| Crystal | Symmetry | Functional | Calculated band gap [eV] |
|---|---|---|---|
| Br4ClLaO4 | Pc | r2SCAN+rVV10 | 1.77 |
| Cl6I2LiNb | P2/m | HSE06 | 1.62 |
| HfMgSb | P4/nmm | r2SCAN | 0.00 |
| Br2CsH | P4/mmm | r2SCAN | 4.83 |